Task: estimate the r²SCAN result for Cu4Pt4Rh [I4/mmm, tetragonal].
Answer: plasma frequency 5.02 eV, rms Fermi velocity 3.95 ×10⁵ m/s, resistivity times mean free path 8.82 ×10⁻¹⁶ Ω m², lowest plasma frequency 4.59 eV, highest plasma frequency 5.78 eV and resistivity times mean free path along best axis 6.86 ×10⁻¹⁶ Ω m²